Simulation summary

trigonal Mo2 Nb1 S8 W1 (space group P3m1), W(Mo)^{0} defect (site 1 of 2), supercell of 36 atoms by GFN1-xTB (tight binding) -> density of electronic states g(E) within roughly 0.4 eV on either side of the Fermi level 0.240 states/eV per atom
hexagonal Mo1 S2 Se2 Ta1 (space group P-6m2) by SCAN (remark: doubtful) -> density of electronic states g(E) within roughly 0.4 eV on either side of the Fermi level 0.376 states/eV per atom
rhombohedral Al4 Pd1 Zn1 (space group R-3m) by DFT (LDA) -> density of electronic states g(E) within roughly 0.4 eV on either side of the Fermi level 0.305 states/eV per atom
cubic Ti (space group Fm-3m), Hf(Ti) defect, 1-in-27 replacement by DFT (LDA) -> density of electronic states g(E) within roughly 0.4 eV on either side of the Fermi level 1.720 states/eV per atom
orthorhombic Pd1 Th1 (space group Pnma) by DFT-r2SCAN -> density of electronic states g(E) within roughly 0.4 eV on either side of the Fermi level 0.828 states/eV per atom
orthorhombic C5 Nb2 Si3 (space group Imm2) by DFT-PBEsol -> density of electronic states g(E) within roughly 0.4 eV on either side of the Fermi level 0.489 states/eV per atom
monoclinic C8 Nb4 Ta3 V1 (space group Cm) by DFT-r2SCAN -> density of electronic states g(E) within roughly 0.4 eV on either side of the Fermi level 0.702 states/eV per atom
tetragonal N3 Nb1 Ti2 (space group I4/mmm), Sn(Nb) defect, 1-in-5 replacement by DFT (LDA) -> density of electronic states g(E) within roughly 0.4 eV on either side of the Fermi level 0.429 states/eV per atom
rutile VO2, Ta(V) defect, 1-in-8 replacement by DFT-PBEsol -> density of electronic states g(E) within roughly 0.4 eV on either side of the Fermi level 0.467 states/eV per atom, spin polarization near the Fermi level 76.35 %, net magnetic moment of the simulation cell (spin only) 7.982 μB, maximum local spin moment 1.205 μB
cubic Cu3 Ni1 (space group Pm-3m) by DFT-PBEsol -> density of electronic states g(E) within roughly 0.4 eV on either side of the Fermi level 0.559 states/eV per atom, Hill shear modulus 60.96 GPa, E_VRH 164.7 GPa, alloy formation energy referenced to the Fm-3m phases of copper and nickel 14.80 meV per atom, Poisson's ratio (Voigt–Reuss–Hill average) 0.351, longitudinal wave velocity of the polycrystalline aggregate 5.314 km/s
tetragonal Mn2 Si2 Sm1 (space group I4/mmm), Mo(Mn) defect, 25% Mo-doped, at a (001) biaxial strain of -3% (ordered structure's axes) by DFT-PBEsol (remark: doubtful) -> density of electronic states g(E) within roughly 0.4 eV on either side of the Fermi level 1.753 states/eV per atom, spin polarization near the Fermi level 70.29 %
CsCl-type LaZn, In(Zn) defect, 1-in-16 replacement by vdW-DF2 -> density of electronic states g(E) within roughly 0.4 eV on either side of the Fermi level 0.946 states/eV per atom